formula & space group & case & theory & remark & isotropic HFCC for lanthanum-139 [MHz] & b(¹³⁹La) (A∥ = a_iso + 2b) [MHz] \\
\hline
hexagonal La2O3 & P-3m1, trigonal & Si-on-La substitution complexed with a N-on-O substitution, charge -1, spin 1/2, on the O site with 4 La at a mean 2.39 Å, about C1 symmetry, nucleus: La with 7 O at 2.41 to 2.94 Å, with the most spin & PBEsol on HSE06 geometries & this charge is never the stable one; the cell is far too small for this state; the isotropic part lacks core polarization & 37.8 & 10.6 \\